[r2SCAN + a Boltzmann size-effect model] YPd (Cmcm), (010) top surface, current along [100], single crystal with fully diffuse surfaces (remark: not checked against measurements; its bulk resistivity comes from a calculation that missed its lab check): square-wire resistivity at 295 K (5 nm wide) = 29.2 μΩ cm, square-wire resistivity at 295 K (10 nm wide) = 22.0 μΩ cm, square-wire resistivity at 295 K (20 nm wide) = 18.5 μΩ cm
[r2SCAN + a Boltzmann size-effect model] intermetallic HfMo2 (Fd-3m), (001) top surface, current along [110], single crystal with fully diffuse surfaces (remark: not checked against measurements; its bulk resistivity comes from a calculation that missed its lab check): square-wire resistivity at 295 K (5 nm wide) = 32.4 μΩ cm, square-wire resistivity at 295 K (10 nm wide) = 22.5 μΩ cm, square-wire resistivity at 295 K (20 nm wide) = 17.2 μΩ cm
[r2SCAN + a Boltzmann size-effect model] B27 titanium monosilicide, (111) top surface, current along [01-1], single crystal with fully diffuse surfaces (remark: not checked against measurements; its bulk resistivity comes from a calculation that missed its lab check): square-wire resistivity at 295 K (5 nm wide) = 81.1 μΩ cm, square-wire resistivity at 295 K (10 nm wide) = 50.6 μΩ cm, square-wire resistivity at 295 K (20 nm wide) = 35.0 μΩ cm
[r2SCAN + a Boltzmann size-effect model] δ-Ni5Ga3, (111) top surface, current in that plane and perpendicular to [1-10], single crystal with fully diffuse surfaces, with the a axis shorter than b (remark: not checked against measurements; its bulk resistivity comes from a calculation that missed its lab check): square-wire resistivity at 295 K (5 nm wide) = 39.7 μΩ cm, square-wire resistivity at 295 K (10 nm wide) = 26.3 μΩ cm, square-wire resistivity at 295 K (20 nm wide) = 19.5 μΩ cm